Computed values

[r²SCAN+rVV10] Ge(111) with a full monolayer of Cl in on-top sites, band of the Ge-Cl stretch of Cl bonded to Ge (mixed with the motion of the slab's own bonds; 9 modes per cell), simulation cell of 1.2 nm²: mean length of the stretching bonds = 2.156 Å, Cartesian force constant between the bond's two atoms (along the bond) = 13.4 eV/Å²
[r²SCAN+rVV10] α-cristobalite SiO2(101) surface with 4.9 single silanol groups per nm², band of the symmetric Hf-C stretch of CH bonded to two C and Hf (mixed with the skeletal bend at N bonded to two C and Hf; skeletal bend at HfH bonded to five C, N and O; 2 modes per cell) at the reacting site after the step O-Hf(C5H5)(NMe2)2* → O-HfH(C5H5)(NMe2)* + MeN=CH2 (earlier: HfCp(NMe2)3 binds at O-H and loses NMe2 as HNMe2), simulation cell of 1.6 nm² (remark: the product may have lower forms): mean length of the stretching bonds = 2.466 Å, Cartesian force constant between the bond's two atoms (along the bond) = 3.8 eV/Å²
[r²SCAN+rVV10] (10-10) face of AlN whose topmost Al atoms each carry one NH2 and whose topmost N atoms each carry one H, band of the Al-N stretch of NH2 bonded to Al (mixed with the motion of the slab's own bonds; 2 modes per cell) at the reacting site before the step N-H* + SiMe3(NMe2) → N-SiMe3* + HNMe2, simulation cell of 0.9 nm²: mean length of the stretching bonds = 1.829 Å, Cartesian force constant between the bond's two atoms (along the bond) = 15.4 eV/Å², share of the named motion in the band = 70 %
[r²SCAN+rVV10] bare buckled-dimer Si(100)-p(2×2) surface, band of the Hf-Cl stretch of Cl bonded to Hf (the higher in wavenumber of 2 such; one mode per cell) at the reacting site after the step HfCl4 → HfCl3* + Cl*, simulation cell of 1.2 nm² (remark: the product may have lower forms): mean length of the stretching bonds = 2.298 Å, Cartesian force constant between the bond's two atoms (along the bond) = 16.0 eV/Å²
[rev-vdW-DF2] β-phase Si3N4 (0001) surface with areal densities of 6.0 NH2/nm² and 6.0 NH/nm², band of the antisymmetric Si-H stretch of SiH3 bonded to N (one mode per cell) at the reacting site after the step N-H* + SiH3(NiPr2) → N-SiH3* + HNiPr2, simulation cell of 1.5 nm² (remark: the product may have lower forms): mean length of the stretching bonds = 1.503 Å
[rev-vdW-DF2] hydroxylated α-Al2O3(0001), with 15.3 bridging OH per nm², band of the O-H stretch of hydrogen-bonded OH bonded to two Al (2 modes per cell) at the reacting site before the step O-H* + MoOCl4 → O-MoOCl3* + HCl, 1.4 nm² cell: mean length of the stretching bonds = 0.986 Å
[r²SCAN+rVV10] bare Ru(0001), band of the Si-C stretch of CH3 bonded to Si (mixed with the rock of CH3 bonded to Ru and Si; one mode per cell) at the reacting site before the step Cl* + SiMe3* → SiMe3Cl (earlier: SiMe3Cl dissociates at its bond to Cl), 1.0 nm² cell: mean length of the stretching bonds = 1.889 Å, Cartesian force constant between the bond's two atoms (along the bond) = 12.3 eV/Å², share of the named motion in the band = 57 %
[r²SCAN+rVV10] hydroxylated m-HfO2(-111) with 2.3 terminal and 2.3 bridging OH groups per nm², band of the O-H stretch of hydrogen-bonded OH bonded to two Hf (2 modes per cell) at the reacting site before the step O-H* + Hf(OMe)4 → O-Hf(OMe)3* + MeOH, simulation cell of 1.3 nm²: mean length of the stretching bonds = 0.997 Å, Cartesian force constant between the bond's two atoms (along the bond) = 34.0 eV/Å², hydrogen-bond length from H to O = 1.73 Å
[DFT (PBEsol)] clean Si0.75Ge0.25(001)-2×1, band of the symmetric Si-H stretch of SiH2 bonded to Si (one mode per cell) at the reacting site after the step Si2H6(g) → Si2H5* + H* (at the two atoms of one dimer (bare Si and bare Si)), simulation cell of 2.4 nm² (remark: the product may have lower forms): mean length of the stretching bonds = 1.504 Å